{"compound": "KNaLiAlH₆", "space_group": "F4̄3m, #216", "method": "GGA-PBEsol", "bulk modulus [GPa]": 34}
{"compound": "TiV₂C₂", "space_group": "R3̄m, #166", "method": "r²SCAN", "resistivity from phonons at 300 K (in the basal plane) [μΩ cm]": 16.68, "resistivity from phonons at 300 K (along c) [μΩ cm]": 19.93, "electron-phonon coupling constant λ": 0.185, "electrons' mean free path at 300 K [nm]": 12.90}
{"compound": "In3Sc2Au2Zn", "space_group": "P-4m2", "system": "on the lattice of Mg3Sc2Au2Zn", "method": "OFR2", "density of states within about 0.2 eV of the Fermi level [states/eV per atom]": 0.470}
{"compound": "SrMgZnGa₂", "space_group": "I4̄m2, #119", "method": "vdW-DF-cx", "lowest optical phonon at the zone centre (negative if imaginary) [cm⁻¹]": 98.02}
{"compound": "ordered Mg₀.₂₅Zn₀.₇₅Se₀.₂₅Te₀.₇₅", "space_group": "R3m, #160", "method": "r²SCAN", "electron effective mass [electron masses]": 0.13}
{"compound": "Sr₃TiAl₂O₉", "space_group": "P3̄m1, #164", "system": "(0001)-plane biaxial strain: +0.5%", "method": "GGA-PBEsol", "density of states within about 0.4 eV of the Fermi level [states/eV per atom]": 0.564, "energy relative to the unstrained cell [meV/atom]": 0.601, "mean in-plane stress, positive in tension [GPa]": 1.648}
{"compound": "ordered MgS₀.₅Se₀.₅", "space_group": "P4̄m2, #115", "system": "under uniaxial strain of +2.4% in the [001] direction", "method": "r²SCAN", "mean transverse strain [%]": -0.955}
{"compound": "BeIn₂SnAs₂P₂", "space_group": "C2, #5", "system": "1 GPa", "method": "PET-OMat-S (machine-learned potential)", "remark": "without LO-TO splitting", "highest zone-center phonon [cm⁻¹]": 534}
{"compound": "In6GaAlAs8", "space_group": "R3m", "method": "HISS+SOC", "calculated band gap [eV]": 0.67}
{"compound": "PbSiC", "space_group": "P3̄m1, #164", "method": "GGA-PBEsol", "formation energy [eV per atom]": 0.81}
{"compound": "CoRhAg₂Te₈", "space_group": "C2/m, #12", "method": "r²SCAN", "volume [Å³ per atom]": 26.5}
{"compound": "Hf₂N₂O", "space_group": "I4/mmm, #139", "method": "GGA-PBEsol", "bulk modulus [GPa]": 170}